DFT results

Compound, Method, Remark, Result
cubic Mo3Si(110) on a cubic ZnS(110) substrate, r²SCAN+rVV10, this method failed a lab check: work of separation, interfacial work of separation 2.19 J/m²
Im-3m Na(100) on I41/amd MoB(001), r²SCAN+rVV10, -, interfacial work of separation 0.999 J/m²; shortest nearest-neighbour distance across the interface 2.50 Å; V_CPD -1.98 eV